tusionite (MnSnB2O6), for T = 600 K / r²SCAN+U / force from third-order IFCs as % of that from second-order IFCs at classical thermal displacements 19 / four-phonon share of heat-carrying phonon scattering in per cent 9 / 100 × κC/(κP + κC) 7
ZrSeS2 (space group #11), for T = 300 K / r²SCAN+rVV10 / force from third-order IFCs as % of that from second-order IFCs at classical thermal displacements 16 / four-phonon share of heat-carrying phonon scattering in per cent 8 / 100 × κC/(κP + κC) 1